DFT results

ordered Ba0.5Sr0.5Ga0.5Al0.5 (Amm2) by DFT-r2SCAN => bare Drude plasma energy 2.53 eV, smallest eigenvalue of the unscreened plasma frequency tensor 1.68 eV, position of the lowest plasmon resonance 9.61 eV, αs (opaque sample) 54 %, VLT (10 nm film) 40 %, energy width ΔE of the hyperbolic window 0.00 eV
Ca2Pd2Zn (C2/c) by DFT-r2SCAN => bare Drude plasma energy 4.10 eV, smallest eigenvalue of the unscreened plasma frequency tensor 3.45 eV, position of the lowest plasmon resonance 7.29 eV, plasmonic FOM (−Re ε/Im ε) at 633 nm 0.57, αs (opaque sample) 38 %, VLT (10 nm film) 41 %
ZrTi2Pt9 (P4/mmm) by DFT-r2SCAN => bare Drude plasma energy 2.05 eV, smallest eigenvalue of the unscreened plasma frequency tensor 1.80 eV, αs (opaque sample) 41 %, VLT (10 nm film) 9 %, energy width ΔE of the hyperbolic window 0.00 eV, average interband contribution to Im(ε) in the 800–2500 nm range 27
Ag3SiS4 (Pmn21) by DFT-r2SCAN => bare Drude plasma energy 1.70 eV, smallest eigenvalue of the unscreened plasma frequency tensor 1.17 eV, position of the lowest plasmon resonance 15.83 eV, αs (opaque sample) 78 %, VLT (10 nm film) 90 %, energy width ΔE of the hyperbolic window 0.00 eV
Nb3Ru3Pd2 (Pmmm) by DFT-r2SCAN => bare Drude plasma energy 5.17 eV, smallest eigenvalue of the unscreened plasma frequency tensor 4.52 eV, position of the lowest plasmon resonance 9.73 eV, plasmonic FOM (−Re ε/Im ε) at 633 nm 0.01, αs (opaque sample) 34 %, VLT (10 nm film) 12 %
Ti6IrTe2 (P-62m) by DFT-r2SCAN => bare Drude plasma energy 2.81 eV, smallest eigenvalue of the unscreened plasma frequency tensor 1.72 eV, position of the lowest plasmon resonance 17.67 eV, plasmonic FOM (−Re ε/Im ε) at 633 nm 0.11, αs (opaque sample) 42 %, VLT (10 nm film) 23 %
indium(I) selenide (C2/m) by r2SCAN+rVV10 => bare Drude plasma energy 3.50 eV, smallest eigenvalue of the unscreened plasma frequency tensor 3.31 eV, position of the lowest plasmon resonance 13.23 eV, αs (opaque sample) 47 %, VLT (10 nm film) 17 %, energy width ΔE of the hyperbolic window 0.00 eV
Ba3Rh4Zn2 (C2/m) by DFT-r2SCAN => bare Drude plasma energy 2.09 eV, smallest eigenvalue of the unscreened plasma frequency tensor 1.62 eV, position of the lowest plasmon resonance 9.09 eV, plasmonic FOM (−Re ε/Im ε) at 633 nm 0.03, αs (opaque sample) 47 %, VLT (10 nm film) 29 %